DFT results

Compound & Symmetry & Method & Energy of formation [eV/atom] \\
\hline
CaMgGe & Pnma & r²SCAN & -0.7 \\
Sr$_{3}$AgGa & Cmcm & r²SCAN+rVV10 & -0.3 \\
Hf$_{2}$PdGe$_{2}$ & C2/m & r²SCAN & -0.7 \\
Sr$_{2}$PtZn$_{3}$Ge$_{4}$ & P$\bar{4}$m2 & r²SCAN & -0.5 \\
LaTaN3 & C2/m & r²SCAN & -1.4 \\
La$_{2}$YMg$_{5}$ & I4/mmm & r²SCAN & -0.1 \\
Rb3La2UTe6 & C2/m & r²SCAN+rVV10 & -1.6 \\
Sr5Au4Ge & P4/mmm & r²SCAN & -0.7 \\